Simulation summary

PBE+D3(BJ) run on TiPS3 (space group R-3, #148), 2D form, 3-layer stack finished: electronic density of states at the Fermi level N(E_F) = 0.508 states/eV per atom, spin polarization near the Fermi level = 21.93 %
PBE+D4 run on SbGaSe2Te (space group R3m, #160), 2D form, 2-layer stack finished: electronic density of states at the Fermi level N(E_F) = 0.159 states/eV per atom
PBEsol run on FeTi2S2Se2(110) surface (space group C2/m, #12), 9.7 Å thick film (remark: doubtful) finished: electronic density of states at the Fermi level N(E_F) = 0.836 states/eV per atom
PBE run on PtNiGeSi(010) surface (space group Pmc21, #26), 6.0 Å thick film finished: electronic density of states at the Fermi level N(E_F) = 0.529 states/eV per atom
PBE+D2 run on TiMo (space group Cmmm), (100) surface, 11.1 Å film (remark: doubtful) finished: electronic density of states at the Fermi level N(E_F) = 1.321 states/eV per atom
LDA run on ScTaRu2(110) surface (space group Fm-3m, #225), 11.1 Å thick film finished: electronic density of states at the Fermi level N(E_F) = 0.757 states/eV per atom
RPBE run on tungsten(111) surface, 15.6 Å thick film finished: electronic density of states at the Fermi level N(E_F) = 0.414 states/eV per atom
LDA run on nickel disilicide(111) surface (space group Fm-3m, #225), 12.4 Å thick film finished: electronic density of states at the Fermi level N(E_F) = 0.331 states/eV per atom
rSCAN run on tantalum disulfide (space group R-3m, #166), 2D form, 5-layer stack finished: electronic density of states at the Fermi level N(E_F) = 0.462 states/eV per atom
r²SCAN run on CaZrSi2(010) surface (space group Amm2, #38), 6.1 Å thick film finished: electronic density of states at the Fermi level N(E_F) = 0.622 states/eV per atom
r²SCAN+rVV10 run on VCoCu (space group Imm2), (010) surface, 14.0 Å film finished: electronic density of states at the Fermi level N(E_F) = 0.915 states/eV per atom
LDA run on tricobalt tetraselenide(001) surface (space group C2/m, #12), 5.3 Å thick film finished: electronic density of states at the Fermi level N(E_F) = 0.944 states/eV per atom, spin polarization near the Fermi level = -7.19 %, highest spin moment of any atom = 0.181 Bohr magnetons
PBE run on fluorite-type cobalt disilicide(111) surface, 15.5 Å thick film finished: electronic density of states at the Fermi level N(E_F) = 0.486 states/eV per atom
PBE run on silver(110) surface, 7.2 Å thick film finished: electronic density of states at the Fermi level N(E_F) = 0.258 states/eV per atom
PBEsol run on B11 TiCu(001) surface, 17.5 Å thick film finished: electronic density of states at the Fermi level N(E_F) = 1.018 states/eV per atom
PBEsol run on WCu(110) surface (space group Cmme, #67), 10.2 Å thick film (remark: doubtful) finished: electronic density of states at the Fermi level N(E_F) = 0.613 states/eV per atom
rVV10 run on MnFeP2Te6 (space group R3, #146), 2D form, 1L finished: electronic density of states at the Fermi level N(E_F) = 0.638 states/eV per atom, spin polarization near the Fermi level = -31.73 %, highest spin moment of any atom = 2.944 Bohr magnetons
PBEsol run on rock-salt AlAs (space group Fm-3m) finished: electronic density of states at the Fermi level N(E_F) = 0.397 states/eV per atom, avg. Fermi velocity v_F = 7.432 10⁵ m/s
r²SCAN run on Si2CGe (space group R3m), (11-20) surface, 8.4 Å film (remark: doubtful: the cells may differ in a second way, such as a distortion that only some of them made, so their differences needn't come from the stated change) finished: electronic density of states at the Fermi level N(E_F) = 0.171 states/eV per atom
r²SCAN run on AuCuAl4 (space group Cmme), (110) surface, 8.8 Å film (remark: doubtful) finished: electronic density of states at the Fermi level N(E_F) = 0.274 states/eV per atom
r²SCAN run on ScNbC2(11-20) surface (space group R-3m, #166), 8.0 Å thick film (remark: doubtful) finished: electronic density of states at the Fermi level N(E_F) = 0.317 states/eV per atom
optB86b-vdW run on WGeSi (space group I4mm) finished: electronic density of states at the Fermi level N(E_F) = 0.144 states/eV per atom
LDA run on yttrium monochloride (space group R-3m, #166), 2D form, 3-layer stack finished: electronic density of states at the Fermi level N(E_F) = 1.955 states/eV per atom
LDA run on CoNiB2 (space group Pmn21), (100) surface, 5.9 Å film finished: electronic density of states at the Fermi level N(E_F) = 0.630 states/eV per atom